Si(100)-(2×1), with one F on each dimer atom, one impact of a neutral 25 eV Ar atom, incident along the normal, aimed at a point 0.1 Å from the highest atom, which is F, on a line that passes 0.11 Å from F 1.5 Å above the top and 0.60 Å from Si at the top, slab at 0 K / RPBE on r2SCAN geometries (remark: not checked against measurements; one trajectory, not a mean) / ΔE from the pre-impact slab and free projectile to the relaxed slab and everything that left it, at rest 3.01 eV
bare W(100), one impact of a neutral 15 eV He atom, incident along the normal, on a line that passes 1.16 Å from W at the top and 1.63 Å from W at the top, slab at 0 K / PBEsol on r2SCAN geometries (remark: not checked against measurements; one trajectory, not a mean; too near zero to tell its sign) / ΔE from the pre-impact slab and free projectile to the relaxed slab and everything that left it, at rest -0.01 eV
rearranged form of amorphous SiO2 with F, one impact of a neutral 25 eV Ar atom, incident along the normal, aimed at a point 0.1 Å from the middle of the widest gap between the top atoms, on a line that passes 1.84 Å from F 0.5 Å below the top and 1.56 Å from O 1.2 Å below the top, slab at 0 K / r2SCAN+rVV10 on r2SCAN geometries (remark: not checked against measurements; one trajectory, not a mean; a learned potential made the glass) / ΔE from the pre-impact slab and free projectile to the relaxed slab and everything that left it, at rest 4.90 eV
bare (-111)-oriented monoclinic HfO2 surface, one impact of a neutral 25 eV Ar atom, incident along the normal, on a line that passes 0.80 Å from O 1.2 Å below the top and 1.59 Å from Hf 1.2 Å below the top, slab at 0 K / r²SCAN (remark: not checked against measurements; one trajectory, not a mean) / ΔE from the pre-impact slab and free projectile to the relaxed slab and everything that left it, at rest 1.04 eV
bare (100) face of Si0.5Ge0.5 reconstructed into a p(2×2) pattern of tilted dimers, one impact of a neutral 25 eV Ar atom, incident along the normal, aimed at a point 0.1 Å from the highest Si atom, on a line that passes 0.10 Å from Si 0.9 Å below the top and 1.97 Å from Ge 3.1 Å below the top, slab at 0 K / PBEsol on r2SCAN geometries (remark: not checked against measurements; one trajectory, not a mean) / ΔE from the pre-impact slab and free projectile to the relaxed slab and everything that left it, at rest 4.19 eV